DFT results

## the transition state of the gas-phase ligand exchange Ta(CH3)3Cl2 + Zn(C2H5)2 → Ta(C2H5)(CH3)2Cl2 + Zn(C2H5)(CH3), singlet path, step 2 of 2
ωB97X-D3(BJ) results
Ta-C distance (bond that the reaction breaks): 2.39 Å
Ta-C Mayer bond order (bond that the reaction breaks): 0.62
Zn-C distance (bond that the reaction breaks): 2.49 Å
Zn-C Mayer bond order (bond that the reaction breaks): 0.14
Ta-C distance (bond that the reaction forms): 2.23 Å
Ta-C Mayer bond order (bond that the reaction forms): 0.95

## the transition state of the gas-phase insertion Ta(CH3)3Cl2 + GeH2 → Ta(GeH2CH3)(CH3)2Cl2, singlet path
ωB97X-D3(BJ) results
Ta-C distance (breaking bond): 2.19 Å
Ta-C Mayer bond order (breaking bond): 1.04
Ta-Ge distance (forming bond): 3.35 Å
Ta-Ge Mayer bond order (forming bond): 0.18
Ge-C distance (forming bond): 2.87 Å
Ge-C Mayer bond order (forming bond): 0.10